Computed values

crystal  space group  method  result
Zr6Fe2Ga  Immm, no. 71  r²SCAN  Zr 4d contribution to N(E_F) in states per eV per Zr atom 0.88; Fe 3d contribution to N(E_F) in states per eV per Fe atom 0.66; Ga 4s contribution to N(E_F) in states per eV per Ga atom 0.041; Ga 4p contribution to N(E_F) in states per eV per Ga atom 0.26
Ba2AgGe3  Fddd, no. 70  r²SCAN  Ba 5d contribution to N(E_F) in states per eV per Ba atom 0.075; Ag 4d contribution to N(E_F) in states per eV per Ag atom 0.005; Ge 4s contribution to N(E_F) in states per eV per Ge atom 0.003; Ge 4p contribution to N(E_F) in states per eV per Ge atom 0.057
Ni8Pt  I4/mmm, no. 139  r²SCAN  Ni 3d contribution to N(E_F) in states per eV per Ni atom 1.18; Pt 5d contribution to N(E_F) in states per eV per Pt atom 0.51
VFe4Pt5  P4/mmm  r²SCAN  V 3d contribution to N(E_F) in states per eV per V atom 1.21; Fe 3d contribution to N(E_F) in states per eV per Fe atom 0.74; Pt 5d contribution to N(E_F) in states per eV per Pt atom 0.24
LaPt2Zn9  I4_1/amd, no. 141  r²SCAN  La 5d contribution to N(E_F) in states per eV per La atom 1.07; La 4f contribution to N(E_F) in states per eV per La atom 0.16; Pt 5d contribution to N(E_F) in states per eV per Pt atom 0.29; Zn 3d contribution to N(E_F) in states per eV per Zn atom 0.010
TlSrFe2Cl8  C2/m  r2SCAN+U+rVV10  Tl 6s contribution to N(E_F) in states per eV per Tl atom 0.016; Tl 6p contribution to N(E_F) in states per eV per Tl atom 0.030; Sr 4d contribution to N(E_F) in states per eV per Sr atom 0.049; Fe 3d contribution to N(E_F) in states per eV per Fe atom 3.36; Cl 3p contribution to N(E_F) in states per eV per Cl atom 0.19
Ti4InC2As  P-6m2, no. 187  r²SCAN  Ti 3d contribution to N(E_F) in states per eV per Ti atom 0.72; In 5s contribution to N(E_F) in states per eV per In atom 0.031; In 5p contribution to N(E_F) in states per eV per In atom 0.16; C 2p contribution to N(E_F) in states per eV per C atom 0.055; As 4s contribution to N(E_F) in states per eV per As atom 0.012; As 4p contribution to N(E_F) in states per eV per As atom 0.43
Sr9In3N2  P-3m1, no. 164  r²SCAN  Sr 4d contribution to N(E_F) in states per eV per Sr atom 0.086; In 5s contribution to N(E_F) in states per eV per In atom 0.003; In 5p contribution to N(E_F) in states per eV per In atom 0.26; N 2p contribution to N(E_F) in states per eV per N atom 0.012
MgZr3C  Cmcm, no. 63  r²SCAN  Zr 4d contribution to N(E_F) in states per eV per Zr atom 1.05; C 2p contribution to N(E_F) in states per eV per C atom 0.079
ScZr2N3  Immm, no. 71  r²SCAN  Sc 3d contribution to N(E_F) in states per eV per Sc atom 0.26; Zr 4d contribution to N(E_F) in states per eV per Zr atom 0.48; N 2p contribution to N(E_F) in states per eV per N atom 0.091
PuIr6Si4  P-6m2, no. 187  r²SCAN  Pu 6d contribution to N(E_F) in states per eV per Pu atom 0.19; Pu 5f contribution to N(E_F) in states per eV per Pu atom 1.62; Ir 5d contribution to N(E_F) in states per eV per Ir atom 0.40; Si 3p contribution to N(E_F) in states per eV per Si atom 0.097
La4Cu3Si  Pmm2, no. 25  r²SCAN  La 5d contribution to N(E_F) in states per eV per La atom 1.11; La 4f contribution to N(E_F) in states per eV per La atom 0.11; Cu 3d contribution to N(E_F) in states per eV per Cu atom 0.079; Si 3p contribution to N(E_F) in states per eV per Si atom 0.37
CaLa2PdPt2Sn3  Amm2, no. 38  r²SCAN  Sn 5p contribution to N(E_F) in states per eV per Sn atom 0.31
PdAu2Sn4  C2/m, no. 12  r²SCAN  Pd 4d contribution to N(E_F) in states per eV per Pd atom 0.14; Au 5d contribution to N(E_F) in states per eV per Au atom 0.078; Sn 5s contribution to N(E_F) in states per eV per Sn atom 0.068; Sn 5p contribution to N(E_F) in states per eV per Sn atom 0.39
Mg3NbRh4  Pmmm, no. 47  r²SCAN  Nb 4d contribution to N(E_F) in states per eV per Nb atom 0.64; Rh 4d contribution to N(E_F) in states per eV per Rh atom 0.36
VRuIr6  P4/mmm, no. 123  r²SCAN  V 3d contribution to N(E_F) in states per eV per V atom 1.11; Ru 4d contribution to N(E_F) in states per eV per Ru atom 1.53; Ir 5d contribution to N(E_F) in states per eV per Ir atom 0.57